Calculated properties

Calculations on Sc₂SbTe₅ (P2/m, no. 10) with r2SCAN+rVV10 yield a density ρ of 5.47 g/cc, a signed distance to the hull of all other phases (positive above) of 78 meV/atom and an energy of cohesion of 3.83 eV atom⁻¹.